Sc2CoAl4Ge2 (100) (space group I4/mmm), film thickness 8.0 Å | HISS | electronic density of states near the Fermi level (within about 0.2 eV) 0.409 states/eV per atom
Li3OsO4 (010) (space group C2/m), film thickness 4.3 Å | N12 (remark: not the ground state) | electronic density of states near the Fermi level (within about 0.2 eV) 0.305 states/eV per atom | spin polarisation near the Fermi level 92.75 % | maximum local spin moment 1.372 μB
Rh2AgSn2 (space group P4/mbm) | BEEF-vdW | electronic density of states near the Fermi level (within about 0.2 eV) 0.387 states/eV per atom
Ti5TaCo6, (010)-oriented slab, thickness ≈ 12 Å, indexed as {110} in the underlying cubic cell | r2SCAN (remark: doubtful) | electronic density of states near the Fermi level (within about 0.2 eV) 0.672 states/eV per atom | spin polarisation near the Fermi level 47.18 % | maximum local spin moment 1.322 μB
RuPdZnGa (space group F-43m) | HSE06 | electronic density of states near the Fermi level (within about 0.2 eV) 0.264 states/eV per atom | mean Fermi velocity ⟨v_F⟩ 8.289 10⁵ m/s
AgCu (11-20) (space group R-3m), film thickness 4.1 Å | PBEsol | electronic density of states near the Fermi level (within about 0.2 eV) 0.297 states/eV per atom
AgBiSTe (100) (space group P4/nmm), film thickness 11.7 Å | LDA | electronic density of states near the Fermi level (within about 0.2 eV) 0.073 states/eV per atom
Ta3TiC4 (11-20) (space group R-3m), film thickness 4.7 Å | HISS | electronic density of states near the Fermi level (within about 0.2 eV) 0.316 states/eV per atom
AsP (space group P21/m) | optB86b-vdW | electronic density of states near the Fermi level (within about 0.2 eV) 0.147 states/eV per atom
Zr5Ru4Cu (101) (space group P4/mmm), film thickness 12.6 Å | PBEsol | electronic density of states near the Fermi level (within about 0.2 eV) 0.649 states/eV per atom
ZrNiCuAl (11-20) (space group P-6m2), film thickness 10.3 Å | LDA | electronic density of states near the Fermi level (within about 0.2 eV) 0.755 states/eV per atom
Ni2AgSn, (100)-oriented slab, ~9 Å thick ({0001} of the parent hexagonal lattice) | PBEsol | electronic density of states near the Fermi level (within about 0.2 eV) 0.732 states/eV per atom
Y2Ni2Se (11-20) (space group R-3m), film thickness 7.8 Å | r2SCAN | electronic density of states near the Fermi level (within about 0.2 eV) 0.594 states/eV per atom | maximum local spin moment 0.122 μB | spin polarisation near the Fermi level 6.01 %
V2NiCu (110) (space group P4/mmm), film thickness 3.5 Å | HSE06 | electronic density of states near the Fermi level (within about 0.2 eV) 0.789 states/eV per atom
TaW6 (100) (space group I4/mmm), film thickness 4.8 Å | HSE03 | electronic density of states near the Fermi level (within about 0.2 eV) 0.923 states/eV per atom
Sc2Pd2Sn (space group R-3m) | r2SCAN+SOC | electronic density of states near the Fermi level (within about 0.2 eV) 0.209 states/eV per atom
Hf5PtZn4 (101) (space group P4/mmm), film thickness 6.5 Å | PBEsol | electronic density of states near the Fermi level (within about 0.2 eV) 0.970 states/eV per atom
Ni2SeTe2 (001) (space group P-1), film thickness 19.9 Å | r2SCAN | electronic density of states near the Fermi level (within about 0.2 eV) 0.649 states/eV per atom
NbW (space group Amm2) | HSE06 | electronic density of states near the Fermi level (within about 0.2 eV) 0.583 states/eV per atom
CaPtH4, (001)-oriented slab, ~10 Å thick, indexed on the ordered crystal's axes, outermost H replaced by Br | r2SCAN | electronic density of states near the Fermi level (within about 0.2 eV) 0.202 states/eV per atom
PtCu3 (0001) (space group P63/mmc), film thickness 4.2 Å | r2SCAN+SOC (remark: doubtful) | electronic density of states near the Fermi level (within about 0.2 eV) 0.460 states/eV per atom
VFeSb (11-20) (space group P63/mmc), film thickness 8.7 Å | HSE12s | electronic density of states near the Fermi level (within about 0.2 eV) 0.208 states/eV per atom | spin polarisation near the Fermi level -29.55 % | maximum local spin moment 3.368 μB
Ag4Al7 (space group C2/m), (001) surface, 13.1 Å film | HSE12s | electronic density of states near the Fermi level (within about 0.2 eV) 0.315 states/eV per atom
CaMgBi, (100)-oriented slab, ~9 Å thick, indexed on the ordered crystal's axes, outermost Ca replaced by Ba | PBEsol | electronic density of states near the Fermi level (within about 0.2 eV) 0.503 states/eV per atom